formula  symmetry  case  functional  result
bcc Ta  -  -  PBE+SOC  density of states within about 0.2 eV of the Fermi level 1.406 states/eV per atom; mean Fermi velocity 5.715 10⁵ m/s
tetragonal CsPbIBr$_2$  P4/mmm  -  LDA  calculated band gap 1.3 eV
hexagonal mercury zinc sulfide (HgZn$_2$S$_3$)  P6$_3$mc  -  PBE  calculated widest gap near the Fermi level 0.679 eV; calculated gap between filled and empty levels 0.679 eV
orthorhombic AuCu intermetallic  Pmmn  (100) face, 5.6 Å slab  MACE-MPA-0 (machine-learned potential)  surface energy 1.1 J/m²